Computed values

[RPBE] interstitial nitrogen at an asymmetric 70° grain boundary in hexagonal close-packed ruthenium, boundary planes (10 6̄ 4̄ 1)/(8 6̄ 2̄ 9̄), site ranked 118 of 130 from the most stable by a learned potential, 0.99 solute atoms per nm² (remark: not checked against measurements): E_seg relative to the most stable site in bulk Ru (negative if bound) = -0.19 eV